[SCAN] ordered LiTaSe0.5Te1.5 (P3m1, No. 156), at 4 GPa (remark: doubtful: the cell isn't fully relaxed): theoretical band-gap energy = 0.8 eV
[HSE12s] Hg6TeSe5 (P1), on the lattice of Cd6TeSe5: theoretical band-gap energy = 0.9 eV